Calculations on PoOCl2(001) [P2_1/m] with r2SCAN+rVV10 yield an ionization potential of 8.20 eV.
With r2SCAN+rVV10, we obtain for WSi2O7(10-1) [P2] an ionization potential of 8.93 eV.
Calculations on the (203) surface of Tl2SnO3 [C2/m] with vdW-DF-cx yield an ionization potential of 4.84 eV.
With r2SCAN+rVV10, we obtain for Li2TlCl3(010) [Immm] an ionization potential of 6.60 eV.
Calculations on Ce2N2Po(001) [C2/m] with r2SCAN+rVV10 yield an ionization potential of 4.39 eV.
With r2SCAN+rVV10, we obtain for Ba3MgS3Cl2(10-10) [P6_3/mcm] an ionization potential of 3.47 eV.
With r2SCAN+rVV10, we obtain for the (0001) surface of Rb2ThB6O12 [R-3] an ionization potential of 6.21 eV.
With optB86b-vdW, we obtain for BiSbBr6(0001) [P312] an ionization potential of 6.81 eV.
Calculations on c-Zr3N4(100) [I-43d] with r2SCAN+rVV10 yield an ionization potential of 3.50 eV.
Calculations on the (100) surface of BiRhTe [P213] with r2SCAN+rVV10 yield an ionization potential of 4.73 eV.
With r2SCAN+rVV10, we obtain for Ta2O3F4(100) [Cmcm] an ionization potential of 9.74 eV.
Calculations on beta-ZrNBr(0001) with r2SCAN+D4 yield an ionization potential of 6.50 eV.
With r2SCAN+rVV10, we obtain for VS(101) [Pmmn] an ionization potential of 3.79 eV.
Calculations on CsSiN2H(010) [C2/c] with r2SCAN+rVV10 yield an ionization potential of 1.84 eV.
With DFT-r2SCAN, we obtain for the (100) surface of zinc-blende HgSe [F-43m] an ionization potential of 5.51 eV. As measured, HgSe (F-43m) has an ionisation energy of 5.8 eV (photoelectric threshold).
With DFT-r2SCAN, we obtain for fluorite-type MgF2(111) [Fm-3m] an ionization potential of 9.08 eV.